r2SCAN meta-GGA run on scandium trialuminide [Pm-3m], free-standing (111) slab, 0.71 nm thick,, thickness: 3 atomic layers, top-side adsorbate: ordered O at 3.5 atoms/nm², temperature: 300 K, transport direction: [1-21] (remark: not checked against measurements) finished: ratio to the bulk's conductivity (at the same constant relaxation time) = 0.335